Calculated properties

Task: estimate the DD-r2SCAN result for a zirconium atom occupying a scandium lattice site (Zr_Sc) in cubic scandium oxide (space group Ia3̄, cubic) (Sc site, CN = 6 (O), d_avg = 2.12 Å, M = 0 μB (q = +1), 1 μB (q = 0)) (remark: one charge is never the lowest (negative U); from an extrapolated curve; such values missed their lab check).
Answer: E_rel (q = 0, from the q = +1 geometry) 1.19 eV and Huang–Rhys factor on the q = 0 potential energy surface, starting from the q = +1 structure 26

Q: What does RPBE at r2SCAN's lattice give for a defect pair of a hydrogen interstitial and gallium on the antimony site (Hᵢ–Ga_Sb) in zinc-blende gallium antimonide (space group F4̄3m, cubic) (-1 charge state, slightly distorted from C3v to Cs)?
A: The minimum H-Ga bond distance at the defect in the 64-site cell with one k-point is 1.645 angstrom.

Q: What does HSE06 on r2SCAN geometries give for an O atom (bonded to 2 In and 2 Zn at 1.91 to 2.24 Å) in amorphous In-Ga-Zn-O (In:Ga:Zn = 1:1:2) (defect-free, melt-quenched sample 7) (remark: such values missed their lab check; a learned potential made the glass)?
A: The ¹⁷O NMR quadrupolar coupling parameter C_Q is -1.93 MHz.

Task: estimate the r2SCAN result for the nearest metal to an H on metal at interstitial H (charge -1) in amorphous In-Ga-Zn-O (In:Ga:Zn = 5:1:6) (remark: such values missed their lab check, which had only other elements; a learned potential made the glass; some sites include a lasting rearrangement of the glass; most sites probably have a lower form).
Answer: ¹¹⁵In C_Q magnitude (mean of 9 In sites) 205 MHz, lowest absolute value of C_Q(¹¹⁵In) across 9 sites occupied by indium 165 MHz, max. absolute ¹¹⁵In QCC (C_Q, 9 In sites) 250 MHz and standard deviation (1σ) of the magnitude of the ¹¹⁵In quadrupolar coupling constant C_Q over 9 In sites 30 MHz